Simulation summary

compound, system, functional, remark, energy of the final state relative to the neutral dangling bond alone and H2O in the gas [eV]
Si dangling bond back-bonded to two Si and one O near the SiO₂/Si(001) interface, "1.2 Å into the Si from interface 1, total charge 0, reaction: Si• + H2O → Si-OH + H", r²SCAN+rVV10, "one path at one site in one model; the released atom ends up bonded, not free; an end point may not be fully relaxed; not checked against measurements", -1.24